DFT results

Task: estimate the r2SCAN molecular dynamics result for one impact of a neutral 25 eV Ar atom on F-passivated 2×1 Si(100) surface with each dimer atom capped by a single F (incident along the normal, aimed at a point 0.1 Å from the highest atom, which is F, on a line that passes 0.11 Å from F 1.5 Å above the top and 0.60 Å from Si at the top, slab at 0 K, depths below the host's highest atom, negative above it) (remark: one trajectory, not a mean).
Answer: potential energy gained by the system at time 88.1 fs 12.67 eV, potential energy gained by the system at time 129.5 fs 18.94 eV, potential energy gained by the system at time 213.5 fs 14.06 eV, potential energy gained by the system at time 294.3 fs 12.20 eV, potential energy gained by the system at time 387.3 fs 10.53 eV and potential energy gained by the system at time 441.3 fs 10.09 eV